First-principles data

compound  symmetry  system  method  result
Al4P3As  R3m  +2.25% shear strain between [1-100] and [0001]  r2SCAN+D3(BJ)  theoretical band gap 1.58 eV
MnNi  P4/mmm  [001] axis strained by +1.5%, remaining dimensions unchanged  MEAM (force field)  energy relative to the unstrained cell 1.756 meV/atom; uniaxial stress, positive in tension 3.169 GPa
AlCdHg4Sr2  R-3m  at the lattice parameters of Sr2Hg4CdIn  PBEsol  density of states within about 0.2 eV of the Fermi level 0.456 states/eV per atom
ordered W0.125Mo0.875  P2/m  -  PBE  volume 15.8 Å³/atom